At the PBEsol ΔSCF on HSE06 geometries level, an O atom (bonded to 3 Al at 1.74 to 1.84 Å; 2.8 Å from the defect's centre; 5.1 Å into the amorphous Al2O3 from the interface at the Ga face (0001) of Al0.25Ga0.75N) at an O vacancy (charge 0; 3.2 Å into the amorphous Al2O3 from the interface at the N face (000-1) of Al0.25Ga0.75N) in a stack of Al2O3/Al0.25Ga0.75N(0001) interface (remark: atoms' shifts narrowly missed their lab check; one small model of the interface; the glass has partly ordered) shows a defect-induced shift in the O 1s binding energy of the same atom of -0.04 eV, an initial-state O 1s binding energy shift relative to the same atom in the defect-free structure of 0.25 eV and a final-state component of the O 1s CLS vs. the same atom in the defect-free cell of -0.29 eV.

At the HSE06 ΔSCF on r2SCAN geometries level, an O atom (neighbours Ga at 1.77 Å (which has 4 O), Zn at 1.96 Å (4 O), Zn at 1.97 Å (4 O); 2.96 Å from the defect) at an O vacancy holding one H (charge +1; as H on metal; the missing O was bonded to 2 Ga and 1 Zn; nearest metals Ga at 1.8 Å, Zn at 2.0 Å, Ga at 2.7 Å, Zn at 3.1 Å and Zn at 3.6 Å) in amorphous InGaZnO4 with a low mass density of 5.24 g cm⁻³ (remark: not checked against measurements; a learned potential made the glass; without the cell's charged background, about 0.2 eV higher per unit of positive charge) shows an oxygen 1s core-level binding energy minus its mean value in the film without defects of 0.29 eV.

According to r2SCAN ΔSCF, the point defect Sb_Ga in monoclinic gallium(III) oxide (charge 0, on the Ga site with 6 O at 1.94 to 2.07 Å, atom: O with 2 Ga at 1.82 Å and 1 Sb at 2.15 Å, 2.1 Å from the defect) (remark: such values missed their lab check) has a ΔE_B(O 1s) relative to the same site in the perfect lattice of -0.55 eV, an O 1s XPS chemical shift vs. the mean of all oxygen sites in the defect-free crystal of -0.43 eV, an initial-state component of the oxygen 1s XPS chemical shift, referenced to the same crystallographic site in the defect-free host of -0.24 eV and a final-state relaxation contribution to the O 1s BE shift from the perfect-lattice value at the same site of -0.31 eV.

At the HSE06 ΔSCF level, an O atom (bonded to 2 Al at 1.68 to 1.71 Å with an angle of 126°; 2.4 Å into the amorphous Al2O3 from the interface) in a stack of bilayer of a-Al2O3 on top of a-Si3N4 (remark: atoms' shifts narrowly missed their lab check; one small model of the interface) shows an O 1s CLS vs. mean BE inside a-Al2O3 of -1.59 eV.

At the r2SCAN ΔSCF on HSE06 geometries level, the mean line of the regular O atoms inside the amorphous Al2O3 in a stack of bilayer of a-HfO2 on top of a-Al2O3 (remark: one small model of the interface; the band offset between the layers probably has the wrong sign) shows an O 1s CLS vs. mean BE inside a-HfO2 of 0.84 eV.

At the HSE06 ΔSCF on r2SCAN geometries level, v_O–In_Hf in monoclinic hafnia [P21/c, monoclinic] (charge -1, on the O site with 3 Hf at 2.04 to 2.14 Å, atom: O with 2 Hf at 2.01 to 2.09 Å and 1 In at 2.18 Å, 2.2 Å from the defect) (remark: such values missed their lab check) shows a ΔE_B(O 1s) relative to the same site in the perfect lattice of -0.67 eV and an O 1s XPS chemical shift vs. the mean of all oxygen sites in the defect-free crystal of -0.93 eV.

According to r2SCAN ΔSCF on HSE06 geometries, an O atom (bonded to 2 Si at 1.64 to 1.67 Å with an angle of 141°; 3.4 Å from the defect's centre; 1.0 Å into the amorphous SiO2 from the Si/SiO2 interface at the channel's upper face) at a Si dangling bond (backed by three Si) (charge 0; spin moment 1 μB; 0.6 Å into the Si from the Si/SiO2 interface at the channel's upper face) in a stack of HfO2/SiO2 on Si(001) (remark: atoms' shifts narrowly missed their lab check; one small model of the interface; the mean of any spin-split line) has an O 1s binding energy shift with respect to the average peak position within the amorphous SiO2 on top of the channel without the defect of -0.68 eV.

According to HSE06 ΔSCF, an O atom (bonded to 1 H at 1.00 Å, 1 Zn at 1.87 Å and 1 In at 2.03 Å; bonded to the added H; 5.1 Å into the amorphous InGaZnO4 from the interface) at W on Ga's site with added H (charge +4; 5.9 Å into the amorphous InGaZnO4 from the interface) in a stack of a-SiO2/a-InGaZnO4 stack (model 2) (remark: atoms' shifts narrowly missed their lab check; one small model of the interface; includes a wider rearrangement of the stack) has a defect-induced shift in the O 1s binding energy of the same atom of 2.12 eV.

According to r2SCAN ΔSCF, an O atom (neighbours Ga at 1.85 Å (which has 4 O), Ga at 1.93 Å (4 O), Zn at 1.97 Å (4 O); 3.58 Å from the defect) at an O vacancy holding one H (charge -1; as H on metal; the missing O was bonded to 2 In and 1 Ga; nearest metals Ga at 1.8 Å, In at 1.8 Å, In at 2.0 Å, Ga at 3.2 Å and Ga at 3.2 Å) in amorphous In-Ga-Zn oxide (In:Ga:Zn = 1:3:2) (remark: not checked against measurements; a learned potential made the glass; it may ionize in a larger cell; metals trap two of the electrons, and in HSE06 such forms are almost never as stable as charge +1; without the cell's charged background, about 0.2 eV higher per unit of positive charge) has an oxygen 1s core-level binding energy minus its mean value in the film without defects of 0.07 eV.

At the HSE06 ΔSCF level, an O atom (bonded to 1 H at 0.97 Å, 1 Si at 1.74 Å and 1 Al at 1.82 Å; bonded to the added H; 1.2 Å into the amorphous SiO2 from the interface) at interstitial H (charge +1; 1.9 Å into the amorphous SiO2 from the interface) in a stack of bilayer of a-Al2O3 on top of a-SiO2 (remark: atoms' shifts narrowly missed their lab check; one small model of the interface) shows a defect-induced shift in the O 1s binding energy of the same atom of 4.12 eV.

At the PBEsol ΔSCF on r2SCAN+rVV10 geometries level, an O atom (bonded to C, and to Mg of the surface; one of 2 alike) of intact adsorbed CO2 on bare MgO(100) surface (coverage 0.71 per nm²) (remark: not checked against measurements) shows an O 1s core-level shift (CLS) from the line of O bound to C in gas-phase CO2 of -5.25 eV.

At the r2SCAN ΔSCF level, an O atom (neighbours Zn at 1.96 Å (which has 4 O), In at 2.12 Å (4 O), In at 2.19 Å (6 O), In at 2.56 Å (6 O); 2.78 Å from the defect) at an O vacancy holding one H (charge +1; as H on metal; the missing O was bonded to 3 In; nearest metals In at 1.8 Å, In at 2.1 Å, In at 3.5 Å, In at 3.6 Å and In at 3.6 Å) in non-crystalline In-Zn oxide of metal composition In:Zn = 2:1 (remark: not checked against measurements; a learned potential made the glass; includes a lasting rearrangement of the glass; without the cell's charged background, about 0.2 eV higher per unit of positive charge) shows an oxygen 1s core-level binding energy minus its mean value in the film without defects of -0.05 eV.

At the r2SCAN ΔSCF level, a random atom in amorphous In-Ga-Zn-O (In:Ga:Zn = 1:3:6) (defect-free) (remark: not checked against measurements; a learned potential made the glass) shows an O 1s binding energy minus its mean over O atoms in the defect-free film, highest of 32 sites of 0.78 eV, a 1σ width of the O 1s core-level shift (CLS) distribution for 32 sites of 0.42 eV, an O 1s core-level shift (CLS) from the mean O 1s binding energy of the defect-free film, averaged over the 4 sites with 2 Ga and 1 Zn nearest neighbours of 0.36 eV, an O 1s core-level shift (CLS) from the mean O 1s binding energy of the defect-free film, averaged over the 3 sites with 1 Ga and 2 Zn nearest neighbours of -0.16 eV, an O 1s core-level shift (CLS) from the mean O 1s binding energy of the defect-free film, averaged over the 5 sites with 1 Ga and 3 Zn nearest neighbours of 0.07 eV and a mean O 1s core-level binding-energy shift over the 6 sites bonded to 1 In, 1 Ga and 2 Zn (relative to the O mean in the defect-free film) of 0.04 eV.

At the LAK ΔSCF on r2SCAN geometries level, the O atom (of those within 4 Å) whose 1s level changes most at an O vacancy holding one H (charge +1) in amorphous In-Ga-Zn-O (In:Ga:Zn = 2:1:1) (remark: not checked against measurements; a learned potential made the glass; without the cell's charged background, about 0.2 eV higher per unit of positive charge; some sites include a lasting rearrangement of the glass) shows a mean O 1s binding energy of 20 sites minus that of all O atoms in the defect-free film of 0.30 eV, an O 1s core-level shift (CLS) from the mean O 1s BE of the defect-free film, minimum across 20 sites of -0.51 eV, an O 1s binding energy minus its mean over O atoms in the defect-free film, highest of 20 sites of 0.84 eV, a mean O 1s core-level binding-energy shift over the 4 sites bonded to 2 In, 1 Ga and 1 Zn (relative to the O mean in the defect-free film) of 0.23 eV, an O 1s core-level shift (CLS) from the mean O 1s binding energy of the defect-free film, averaged over the 3 sites with 2 In and 2 Zn nearest neighbours of 0.34 eV and an O 1s core-level shift (CLS) from the mean O 1s binding energy of the defect-free film, averaged over the 4 sites with 3 In and 1 Ga nearest neighbours of 0.52 eV.

According to PBEsol ΔSCF on r2SCAN geometries, H_i–v_Hf in ordered Hf0.5Zr0.5O2 [Pc, monoclinic] (polar orthorhombic phase, Hf and Zr in alternate (001) planes, charge -3, atom: O with 1 H at 0.97 Å, 1 Hf at 2.14 Å and 1 Zr at 2.18 Å, 1.0 Å from the defect) (remark: such values missed their lab check) has a ΔE_B(O 1s) relative to the same site in the perfect lattice of 0.88 eV and an O 1s XPS chemical shift vs. the mean of all oxygen sites in the defect-free crystal of 0.65 eV.

At the HSE06 ΔSCF on r2SCAN geometries level, an O atom (neighbours Ga at 1.85 Å (which has 4 O), Ga at 1.90 Å (3 O), Ga at 1.90 Å (4 O); 2.47 Å from the defect) at an O vacancy holding one H (charge +1; as H on metal; the missing O was bonded to 3 Ga; nearest metals Ga at 1.8 Å, Ga at 2.0 Å, Ga at 2.3 Å, Ga at 3.3 Å and Zn at 3.4 Å) in amorphous Ga-Zn oxide (Ga:Zn = 2:1) (remark: not checked against measurements; a learned potential made the glass; without the cell's charged background, about 0.2 eV higher per unit of positive charge) shows an oxygen 1s core-level binding energy minus its mean value in the film without defects of 1.22 eV.

At the HSE06 ΔSCF on r2SCAN geometries level, an O atom (neighbours In at 2.08 Å (which has 5 O), In at 2.14 Å (5 O), In at 2.20 Å (6 O); 2.54 Å from the defect) at interstitial H (charge -1; as H on metal; nearest metals In at 1.9 Å, In at 1.9 Å, In at 2.4 Å, Zn at 2.7 Å and In at 3.0 Å) in amorphous In-Ga-Zn-O (In:Ga:Zn = 10:1:1) (remark: not checked against measurements; a learned potential made the glass; usually not the lowest form at this charge; without the cell's charged background, about 0.2 eV higher per unit of positive charge) shows an oxygen 1s core-level binding energy minus its mean value in the film without defects of -0.72 eV.

At the LAK ΔSCF on r2SCAN geometries level, an O atom (neighbours Ga at 1.80 Å (which has 4 O), Zn at 1.94 Å (5 O), Zn at 1.96 Å (4 O)) in amorphous Ga-Zn oxide (Ga:Zn = 1:1) (defect-free, quenched sample 2) (remark: not checked against measurements; a learned potential made the glass) shows an oxygen 1s core-level binding energy minus its mean value in the film without defects of -0.33 eV.

At the LAK ΔSCF on r2SCAN geometries level, an O atom (of a hydroxyl; neighbours Zn at 2.03 Å (which has 4 O), Zn at 2.04 Å (4 O), Zn at 2.09 Å (4 O); H at 1.003 Å; 1.0 Å from the defect) at interstitial H (charge +1; as a hydroxyl; nearest metals Zn at 2.3 Å, Zn at 2.4 Å, Zn at 2.4 Å, Zn at 2.6 Å and Zn at 2.6 Å) in non-crystalline In-Zn oxide of metal composition In:Zn = 1:3 (remark: a learned potential made the glass; without the cell's charged background, about 0.2 eV higher per unit of positive charge) shows an oxygen 1s core-level binding energy minus its mean value in the film without defects of 1.53 eV.

At the PBEsol ΔSCF on HSE06 geometries level, an O atom (bonded to 2 Si at 1.62 to 1.64 Å with an angle of 124°; 6.2 Å into the amorphous SiO2 from the interface) in a stack of amorphous La2O3 on amorphous SiO2 (remark: atoms' shifts narrowly missed their lab check; one small model of the interface; includes this model's interface dipole) shows an O 1s CLS vs. mean BE inside a-La2O3 of 3.84 eV, an initial-state component of the oxygen 1s chemical shift from the mean peak position inside the amorphous La2O3 of 1.72 eV and a total minus initial-state O 1s core-level shift (both relative to the mean line inside the amorphous La2O3) of 2.12 eV.

At the PBEsol ΔSCF on HSE06 geometries level, an O atom (bonded to 2 Hf at 1.93 to 1.96 Å with an angle of 121°; 5.2 Å from the defect's centre; 0.3 Å into the monoclinic HfO2 from the interface) at interstitial H (charge -1; 1.3 Å into the amorphous SiO2 from the interface) in a stack of monoclinic HfO2(001)/amorphous SiO2 stack (remark: atoms' shifts narrowly missed their lab check; one small model of the interface) shows an O 1s CLS vs. the average BE in the defect-free m-HfO2 interior of -0.97 eV, an initial-state part of the O 1s XPS chemical shift, measured from the mean line position within the monoclinic HfO2 with the defect absent of -1.07 eV and an O 1s ΔBE, final-state part (ref. mean line inside defect-free m-HfO2) of 0.10 eV.

According to PBEsol ΔSCF on r2SCAN+rVV10 geometries, an O atom (bonded to 3 W of the surface; one of 2 alike) of reacted O2 (split into 2 × O (on W)) on bare W(110) slab (coverage 0.88 per nm²) (remark: not checked against measurements; other products may be lower) has an O 1s binding energy shift relative to O bonded to 2 H in gas-phase H2O, with the work function of the adsorbate-free surface added of -4.21 eV.

At the RPBE ΔSCF on r2SCAN+rVV10 geometries level, an O atom (in C2H3O; bonded to C, and to Ru of the surface) of reacted MeCHO (split into C2H3O (on Ru) and H (on Ru)) on bare Ru(0001) slab (coverage 0.99 per nm²) (remark: not checked against measurements; other products may be lower) shows a core-level O 1s binding-energy shift (relative to O bonded to C in gaseous MeCHO, after adding the adsorbate-free surface's work function) of -2.67 eV.

According to PBEsol ΔSCF on r2SCAN+rVV10 geometries, an O atom (in HO2; bonded to H and O, and to Ti of the surface) of reacted O2 (turned into HO2 (with H from the slab, on Ti)) on (111) surface of TiN with a full oxygen overlayer where the next nitrogen layer would lie and hydrogen on every third oxygen atom (coverage 1.08 per nm²) (remark: not checked against measurements; an idealized termination; other products may be lower) has an O 1s binding energy shift relative to O bonded to 2 H in gas-phase H2O, with the work function of the adsorbate-free surface added of -3.08 eV.